DFT results

Compound  Space group  Theory  Unscreened Drude plasma energy [eV]  Lowest principal unscreened plasma frequency [eV]  Lowest plasmon frequency [eV]  α_s (opaque sample) [%]  Visible light transmittance of a 10 nm film [%]  Bandwidth of hyperbolic dispersion [eV]
barium palladium silicide Ba2PdSi  Amm2, #38  r2SCAN  2.02  1.13  8.45  56  33  0.00